DFT results

orthorhombic CuAgIn4Sn4 in Amm2 by DFT-LDA → D(E) averaged from about 0.4 eV below to about 0.4 eV above EF 0.451 states/eV per atom
tetragonal Na2TlPSe4 in I-42m, at 4 GPa by HSE06 hybrid DFT → theoretical band gap 2.7 eV
Co2Al2SnSi in Imma by HISS → D(E) averaged from about 0.4 eV below to about 0.4 eV above EF 0.205 states/eV per atom, spin polarization near the Fermi level 15.37 %, maximum site-projected spin moment 0.864 Bohr magnetons
orthorhombic SrAgSi3 in Fmm2 by r2SCAN meta-GGA → cell volume per atom 20 Å³/atom